We ran HSE06 on a substitutional Co atom in diamond cubic Si (Fd-3m, no. 227) (charge 0, spin 1/2, about C3v symmetry, nucleus: Si with 4 Si at 2.36 to 2.38 Å, 5.92 Å from the atom with the most spin, mean of 6 alike) (remark: not fully relaxed; may be spin-contaminated; the isotropic part lacks core polarization) and found that its ²⁹Si Fermi contact term is 4.37 MHz and its anisotropic part b of the silicon-29 hyperfine interaction (where A∥ = a + 2b) is 2.79 MHz. We ran r2SCAN on HSE06 geometries on a vacancy on the N sublattice in beta-N₄Si₃ (charge -2, spin 1/2, on the N site with 3 Si at a mean 1.74 Å, about Cs symmetry, nucleus: Si with 4 N at 1.71 to 1.75 Å, 5.19 Å from the atom with the most spin, mean of 2 alike) (remark: the isotropic part lacks core polarization) and found that its ²⁹Si Fermi contact term is -59.6 MHz and its anisotropic part b of the silicon-29 hyperfine interaction (where A∥ = a + 2b) is -2.71 MHz. When an As–vacancy defect pair (As_Si–V_Si) in 4H-CSi (4H polytype, charge -1, spin 1, on the quasi-cubic site of Si and the quasi-cubic site of Si, about C1 symmetry, nucleus: Si with 4 C at 1.84 to 1.90 Å, 1.84 Å from the atom with the most spin) is calculated with r2SCAN on HSE06 geometries (remark: the isotropic part lacks core polarization), the ²⁹Si Fermi contact term is 14.5 MHz and the anisotropic part b of the silicon-29 hyperfine interaction (where A∥ = a + 2b) is -0.69 MHz.